{"compound": "YCu7O12", "space_group": "Im-3", "system": "(110) surface, ending in half a plane of O over O, from the bulk band edges", "method": "r²SCAN", "ionization potential [eV]": 6.22}
{"compound": "double perovskite OsInCa2O6", "system": "(001) surface plane, outermost layer 2 O, subsurface InOs, from the bulk band edges", "method": "HSE", "ionization potential [eV]": 5.82}
{"compound": "marcasite-type RuTe2", "space_group": "Pnnm", "system": "(110) surface plane, outermost layer Te, subsurface Te and 2 Ru", "method": "r²SCAN", "outward displacement of the outermost Te atoms relative to the slab centre [Å]": -0.12}
{"compound": "Ba4In2Te2Se5", "space_group": "P4/mbm", "system": "interstitial H, in the growth that favours it most", "method": "r²SCAN+rVV10 with HSE06 band edges", "defect formation energy ΔHD,q (q = +1, EF = EV) [eV]": 0.03, "defect formation energy ΔHD,q (q = -1, EF = EV) [eV]": 3.71}
{"compound": "3R-MoSeS", "space_group": "R3m", "system": "N on Se's site, in the growth that favours it most", "method": "r²SCAN+rVV10 with HSE06 band edges", "defect formation energy ΔHD,q (q = 0, EF = EV) [eV]": 1.48, "defect formation energy ΔHD,q (q = -1, EF = EV) [eV]": 1.56}
{"compound": "CrMoO4F", "space_group": "P4/nmm", "system": "(101) surface, ending in half a plane of Cr2O4 over Mo", "method": "r²SCAN+U", "specific surface energy [J/m^2]": 0.77}
{"compound": "hexagonal La2O3", "space_group": "P-3m1", "system": "Ge on La's site next to interstitial O", "method": "PBE0", "remark": "the host may rearrange around O_i(+2)", "binding energy of the complex ((Ge_La-O_i)^3+ formed from Ge_La^+ + O_i^2+, positive = bound) [eV]": -0.03}
{"compound": "τ-MnAl", "space_group": "P4/mmm", "system": "dilute Si solute", "method": "r²SCAN", "remark": "it replaces Al; with a chemical potential of -0.6 eV for the replaced atom", "solution energy relative to the elemental solute [eV]": -0.56}